First-principles data

Within HSE06, a carbon–zinc defect pair (C$_\text{N}$–Zn$_\text{Al}$) in aluminum nitride (charge -1, spin 1/2, about C3v symmetry, nucleus: C with 3 Al at 1.91 Å and 1 Zn at 2.12 Å, part of the defect and with the most spin) is found to have a principal ¹³C hyperfine value (smallest in size) of -28.8 MHz, a principal ¹³C hyperfine value (middle in size) of -28.8 MHz, a principal ¹³C hyperfine value (largest in size) of 128 MHz and a core-polarization part of the isotropic ¹³C hyperfine coupling of -58.6 MHz.